First-principles data

r2SCAN meta-GGA run on Nb2CrHfC4 (C2/m, no. 12), cell parameters taken from TiCrNb2C4 finished: calculated band gap = 0.00 eV
MS1 run on InCu2AgPd2 (P-6m2, no. 187), at 4 GPa finished: density of electronic states g(E) within roughly 0.2 eV on either side of the Fermi level = 0.353 states/eV per atom
r2SCAN meta-GGA run on CoHfGe (Pnma, no. 62), +0.5% axial strain in the [010] direction finished: maximum first-shell Hf–neighbour separation r_max = 3.469 Å, avg. transverse strain εT = -0.171 %
r2SCAN+rVV10 run on TiSnPtTe6 (Cm) finished: average volume per atom = 29.3 Å³/atom
DFT-LDA run on Ru4IrCo (P3m1) finished: density of electronic states g(E) within roughly 0.2 eV on either side of the Fermi level = 0.884 states/eV per atom, DOS spin polarization near EF = -3.43 %, largest single-site spin moment (m_max) = 1.284 μB
HSE06+BSE run on K2NiF4-type barium orthostannate, -1% axial strain in the [110] direction finished: reflectance (589 nm) = 13.06 %, refractive index at 589 nm = 2.132
GW (G0W0 from r2SCAN) run on B5SbAs4 (R3m, no. 160) finished: calculated direct gap Eg,dir = 2.536 eV
HSE06 hybrid DFT run on RbTaBr6 (R-3m), on the lattice of RbTaCl6 finished: calculated band gap = 2.49 eV
r2SCAN+rVV10 run on Sn2WS6 (R-3, no. 148) finished: crystal density = 5.120 g cm⁻³, ⟨dNN⟩ = 2.451 Å, unit cell dimension a = 6.358 Å, unit cell dimension c = 17.05 Å, average distance from the W site to its 6 nearest neighbors = 2.407 Å
SevenNet-l3i5 (machine-learned potential) run on Ba3Sr3Pb2SbGe3 (C2), +2% biaxial strain in the (010) plane finished: elastic strain energy = 3.699 meV per atom, mean biaxial stress (tension positive) = 0.804 GPa
MACE-MPA-0 (machine-learned potential) run on CdZn2Hg3S3Se3 (Cm, no. 8) (remark: without LO-TO splitting) finished: highest-frequency Γ mode without LO–TO splitting = 265 1/cm
PBE0@PBE run on BaSb2O6 (P-31m), on the lattice of PbSb2O6 finished: calculated band gap = 5.47 eV
r2SCAN meta-GGA run on SbGa4NAs4 (R3m, no. 160) finished: crystal density = 5.504 g cm⁻³, ⟨dNN⟩ = 2.345 Å, unit cell dimension a = 4.011 Å, unit cell dimension c = 46.40 Å, average distance from the Sb site to its 3 nearest neighbors = 2.323 Å
r2SCAN meta-GGA run on Mg2Sr3P4 (C2/m, no. 12), (100) plane strained biaxially by +1% finished: elastic strain energy = 1.706 meV per atom, mean biaxial stress (tension positive) = 1.159 GPa
r2SCAN meta-GGA run on Ni3Fe7 (C2/m, no. 12) finished: net magnetization = 2.10 μB per atom; vs measured: Fe0.7Ni0.3 (alloy, fcc, Fm-3m): saturation moment per atom 1.16 μB (powder, 5 K, 5 μm single-crystal particles, magnetization curve extrapolation)
r2SCAN meta-GGA run on SrPb5Te6 (C2/m) finished: electron band mass = 0.18 m₀
r2SCAN meta-GGA run on chromium(III) oxychloride, 2D slab, εyy = +1%, other strain components zero, y in-plane and ⊥ shortest lattice vector finished: EA = 5.03 eV
TM run on YGeNO2 (Imma, no. 74) finished: electron band mass = 0.68 m₀
rev-vdW-DF2 run on Re3S3SeTe2 (Cm, no. 8) finished: average volume per atom = 21.0 Å³/atom
HSE06+D3(BJ) run on C23H11F5O2S2 (P-1, no. 2), at 2 GPa (remark: doubtful: the cell isn't fully relaxed) finished: calculated direct gap Eg,dir = 2.295 eV
HSE06 hybrid DFT run on ZnCdSr2O2S2 (P3m1, no. 156) finished: bulk modulus B0 = 65 GPa
mBJ run on theta-alumina finished: harmonic average of the effective mass of holes over crystal directions = 4.133 m₀
r2SCAN meta-GGA run on Cs2TlCl5 (I4mm), -1.5% uniaxial strain along [110] finished: harmonic average of the effective mass of holes over crystal directions = 2.316 m₀, elastic strain energy = 0.379 meV per atom, axial stress under uniaxial loading (tensile positive) = -0.164 GPa
DFT (PBEsol) run on Zr2MoGa2 (P4/mbm) finished: E_form = -0.48 eV atom⁻¹
SOGGA11 run on CoCr (Pnma, no. 62), at 5 GPa finished: average volume per atom = 11.2 Å³/atom
DFT (PBEsol) run on Mn5Fe2Ni7 (P4/mmm), +3.6% biaxial strain in the (001) plane finished: unit cell dimension a = 3.029 Å, unit cell dimension c = 18.37 Å, crystal density = 7.858 g cm⁻³, ⟨dNN⟩ = 2.493 Å, shortest Fe nearest-neighbour distance = 2.387 Å, maximum first-shell Fe–neighbour separation r_max = 3.029 Å
N12-SX run on ZrHf3Sb4O2 (Amm2, no. 38) finished: calculated band gap = 0.00 eV
r2SCAN meta-GGA run on CuAu3Cr2 (P4/mmm, no. 123) (remark: not the ground state) finished: E_form = -0.01 eV atom⁻¹
HSE06 hybrid DFT run on MgLiAsO4 (I-4, no. 82) finished: E_form = -2.06 eV atom⁻¹
DFT (PBEsol) run on W2ZrNbC4 (P2/m, no. 10) finished: Debye temperature from elastic constants = 645.0 K
DFT (PBEsol) run on GaNiSi2O6 (R3, no. 146), R3-ordered, unlike-pair fraction 50% (remark: doubtful) finished: energy per atom referenced to the R3-ordered phase with 100% unlike pairs = -65.63 meV per atom
optB86b-vdW run on CdGaFe6 (P4/mmm, no. 123) finished: density of electronic states g(E) within roughly 0.2 eV on either side of the Fermi level = 0.682 states/eV per atom, DOS spin polarization near EF = -55.60 %, largest single-site spin moment (m_max) = 2.536 μB